At the r2SCAN+U level, Ba5Gd8Co4O21 in I4/m shows a mean atomic spin moment of cobalt including its induced spin density of 3 μB.

According to r²SCAN, Rb3Na2ZnF9 in P-3m1 has a mean atomic spin moment of zinc including its induced spin density of 1.23 μB.

According to r2SCAN+U, EuAg5 in P6/mmm has a mean atomic spin moment of europium including its induced spin density of 7.31 μB.

At the r²SCAN level, K3Ca2OsO6 in C2/m shows a mean atomic spin moment of osmium including its induced spin density of 3 μB.